First-principles data

## hydroxylated (010) face of beta-Ga₂O₃ bearing 5.8 terminal and 5.8 bridging OH groups per square nanometer, C atom (in C9H24HfN3; bonded to 3 H and N; one of 3 alike) of the adsorbed product of the step O-H* + Hf(NEtMe)4 → O-Hf(NEtMe)3* + HNEtMe, adsorbed at an areal density of 0.73/nm²
HSE06 ΔSCF on r2SCAN+rVV10 geometries results
remark: its lab check passed, but had no case like this; the product may have lower forms
C 1s core ionization energy (relative to the vacuum level of the surface with no adsorbate, calibrated using one experimental peak): 289.79 eV

## dried a-SiO₂ slab with a free OH coverage of 1.4 nm⁻² and strained Si exposed at the surface, C atom (bonded to H and 2 C; one of 5 alike) of intact adsorbed benzaldehyde, adsorbed at an areal density of 0.69/nm²
r2SCAN ΔSCF on r2SCAN+rVV10 geometries results
remark: its lab check passed, but had no case like this; one small patch, and a learned potential made the glass; the surface is metastable, as it has a lower form; at best metastable, as a reacted form is lower; less sure, as electrons probably drifted into a level that the hole pulls down
C 1s core ionization energy (relative to the vacuum level of the surface with no adsorbate, calibrated using one experimental peak): 291.23 eV